adsorbed SiHF on Ru(0001) | rev-vdW-DF2 (remark: a bond is so stretched that an adsorbate may be little more than its pieces; some starts fell apart, so it may be short-lived) | q_Bader(ads) 0.27 e | Δφ on adsorption at 1.02 nm² per adsorbate 0.15 eV | highest adsorbate normal-mode frequency (harmonic approximation) 1770 1/cm
F adatom on Mo(110) already carrying 11.6 C atoms/nm², surface cell area 1.12 nm² | rev-vdW-DF2 (remark: the surface itself rearranges; the layer rearranges into a lower form than its reference; the search may have missed a lower arrangement of the layer; may include a further rebuilding of the surface) | q_Bader(ads) -0.61 e | ΔΦ_ads 0.47 eV | highest adsorbate normal-mode frequency (harmonic approximation) 577 1/cm
MeSH adsorbed on bare Rh(111), coverage 1.01 per nm², intact | r²SCAN+rVV10 (remark: at best metastable, as a reacted form is lower in r2SCAN+rVV10) | total Bader charge summed over the adsorbate atoms, net of nuclear charge 0.14 e | change in work function on adsorption (ΔΦ) -1.10 eV
ZnEt2 adsorbed on TiN(111), with a full layer of O in the places of the next N, and H on one O in three, molecular adsorption, coverage 0.62 nm⁻² | r²SCAN+rVV10 (remark: an idealized termination) | total Bader charge summed over the adsorbate atoms, net of nuclear charge 0.02 e | change in work function on adsorption (ΔΦ) 0.34 eV